r2SCAN run on monoclinic Na2BeGeO4 (P21/c, monoclinic), calculated at 300 K finished: cutoff frequency for 50% of the phonon heat transport = 65 cm⁻¹, cutoff frequency for 90% of the phonon heat transport = 186 cm⁻¹
r2SCAN run on monoclinic MgB2O4 (C2/c, monoclinic) finished: NN B–O separation = 1.44 Å, NN Mg–O separation = 2.04 Å
HSE06 + spin-orbit coupling run on monoclinic BiAs3S6 (P21/m, monoclinic), holes finished: 900 K Seebeck coefficient when doped to 1e+18 carriers per cubic centimeter = 673 μV K⁻¹, 900 K Seebeck coefficient when doped to 1e+19 carriers per cubic centimeter = 502 μV K⁻¹, 900 K Seebeck coefficient when doped to 1e+20 carriers per cubic centimeter = 306 μV K⁻¹, 900 K Seebeck coefficient when doped to 1e+21 carriers per cubic centimeter = 130 μV K⁻¹
r2SCAN + spin-orbit coupling run on trigonal MgInGaF6 (P312, trigonal), holes finished: 900 K Seebeck coefficient when doped to 1e+18 carriers per cubic centimeter = 772 μV K⁻¹, 900 K Seebeck coefficient when doped to 1e+19 carriers per cubic centimeter = 574 μV K⁻¹, 900 K Seebeck coefficient when doped to 1e+20 carriers per cubic centimeter = 377 μV K⁻¹, 900 K Seebeck coefficient when doped to 1e+21 carriers per cubic centimeter = 188 μV K⁻¹